Calculated properties

bare Mo(110), reaction MoCl5 → MoCl4* + Cl* at a full inhibitor layer of acetylacetone (enol) (bound by Hacac → C5H7O2* + ½ H2; 3.3 per nm²), less one molecule per cell,, 1.54 nm² cell by r2SCAN+rVV10 (remark: an unconfirmed saddle) -> reacting Mo-Cl distance at the transition state (shorter of two) 2.56 Å, reacting Mo-Cl distance at the transition state (longer of two) 3.25 Å, reacting Mo-Mo distance at the transition state 3.10 Å